First-principles data

tetragonal AgLi3I4 [I-42m] was studied in DFT (r2SCAN), where its a-axis length equals 6.449 angstrom, its c lattice constant equals 12.89 angstrom, its D_calc equals 3.943 g/cm³ and its average distance from each atom to its closest neighbor equals 2.780 angstrom.